Simulation summary

[r2SCAN+rVV10] Ba4In2O7 [Cmcm, no. 63]: enthalpy of formation = -2.44 eV atom⁻¹
[r2SCAN+rVV10] Rb2SrZn2S4 [C2/m, no. 12]: enthalpy of formation = -1.46 eV atom⁻¹
[DFT-r2SCAN] K2CuF5 [P4/mmm, no. 123]: enthalpy of formation = -2.45 eV atom⁻¹
[DFT-r2SCAN] BaAuIn [P-62m]: enthalpy of formation = -0.70 eV atom⁻¹
[DFT-r2SCAN] Na3CrRh2Se6 [C2/m, no. 12]: enthalpy of formation = -0.92 eV atom⁻¹
[r2SCAN+rVV10] C7H6Cu2I2N2 [P2_1/c, no. 14]: enthalpy of formation = -0.07 eV atom⁻¹
[DFT-r2SCAN] LiScNiSn [F-43m]: enthalpy of formation = -0.63 eV atom⁻¹
[DFT-r2SCAN] Hf2MoPd [Fm-3m, no. 225]: enthalpy of formation = -0.41 eV atom⁻¹
[DFT-r2SCAN] Y3Au2Ga [P4/mmm]: enthalpy of formation = -0.83 eV atom⁻¹
[r2SCAN+U] Rb2U3TaO12 [C2/m, no. 12]: enthalpy of formation = -3.10 eV atom⁻¹
[DFT-r2SCAN] Li5Hf2F13 [C2/m]: enthalpy of formation = -3.59 eV atom⁻¹
[DFT-r2SCAN] Sc6GeTe5 [C2/m, no. 12]: enthalpy of formation = -1.29 eV atom⁻¹